Compound; Space group; Theory; Result
Gd₂Sc₂Ge₂O; I4/mmm; r2SCAN; "plasma frequency 2.25 eV; rms Fermi velocity 3.80 ×10⁵ m/s; resistivity times mean free path 38.2 ×10⁻¹⁶ Ω m²; lowest plasma frequency 1.83 eV; highest plasma frequency 2.44 eV; resistivity times mean free path along best axis 33.6 ×10⁻¹⁶ Ω m²"
Cs2La2TeS3; P3m1; r²SCAN+rVV10 shifted to the HSE06 gap; "refractive index at long wavelengths 2.25; electronic permittivity 5.07; refractive index at 589 nm 2.42; birefringence at long wavelengths 0.081; birefringence at 589 nm 0.141; onset of direct absorption at 1 per μm 2.65 eV"
UB₁₂H₁₂; P31c; HSE06; calculated band gap 1.5 eV
Nb₃Ru₄Cu; I4/mmm; r2SCAN; formation energy -0.3 eV/atom
Sr₂Pd₃Sb₂; P2₁/c; r²SCAN+rVV10; "mean Bader basin volume (Sr) 20.1 Å³; mean Bader basin volume (Pd) 24.7 Å³; mean Bader basin volume (Sb) 30.8 Å³"
Pb3P2S8; P213; r²SCAN+rVV10; "mean Bader basin volume (Pb) 25.2 Å³; mean Bader basin volume (P) 10.1 Å³; mean Bader basin volume (S) 28.0 Å³"
NbV₂B₆; P6/mmm; r2SCAN; formation energy -0.7 eV/atom
Sc8CTe3S3; R-3m; r2SCAN; "reflectance (450 nm) 31 %; reflectance (550 nm) 32 %; reflectance (633 nm) 38 %; reflectance (650 nm) 40 %"